Q: What does r²SCAN give for ScTa$_2$O$_6$ (P321)?
A: The formation energy is -3.18 eV per atom.

Q: What does r2SCAN+rVV10 give for CaBiCoSc2I4 (R3m)?
A: The formation energy is -1.20 eV per atom.

Task: estimate the r2SCAN+U result for Co$_2$Mn$_3$O$_9$ (P$\bar{1}$).
Answer: formation energy -1.56 eV per atom

Task: estimate the r²SCAN result for ZrTiRh (Amm2).
Answer: formation energy -0.56 eV per atom

Q: What does r²SCAN give for Hf2ZrIn2N2 (P63/mmc) (no spin)?
A: The formation energy is -1.11 eV per atom.

Task: estimate the r²SCAN result for Ga$_{16}$BiAs$_{15}$ (I$\bar{4}$3m).
Answer: formation energy -0.41 eV per atom

Q: What does r²SCAN give for ZrSiBr$_2$F$_6$ (P$\bar{4}$2$_1$m)?
A: The formation energy is -3.06 eV per atom.

Task: estimate the r2SCAN+rVV10 result for AgAlS$_2$ (R$\bar{3}$m).
Answer: formation energy -0.85 eV per atom

Q: What does r²SCAN give for SrHf$_8$C$_2$N$_8$ (P2$_1$/m)?
A: The formation energy is -1.73 eV per atom.

Task: estimate the r²SCAN result for BiRh$_4$Te$_7$ (R3).
Answer: formation energy -0.43 eV per atom

Task: estimate the r²SCAN result for KNa$_{11}$BiNb$_3$O$_{16}$ (Cm).
Answer: formation energy -2.18 eV per atom

In the lab, Sc2S3 (Fddd) shows a formation enthalpy of -1171.5 kJ/mol (298 K).
Q: What does r2SCAN+D4 give for Sc$_2$S$_3$ (R$\bar{3}$m)?
A: The formation energy is -2.15 eV per atom.

Task: estimate the r2SCAN+rVV10 result for LiMgScTe$_3$ (P$\bar{3}$1m).
Answer: formation energy -1.25 eV per atom

Task: estimate the r²SCAN result for Zr$_2$GeSiAsTe (P4/nmm).
Answer: formation energy -0.84 eV per atom

Task: estimate the r²SCAN result for BaLaAlO$_4$ (P2$_1$2$_1$2$_1$).
Answer: formation energy -3.41 eV per atom

Task: estimate the r²SCAN result for Hf$_2$RuPb (P4/nmm).
Answer: formation energy -0.34 eV per atom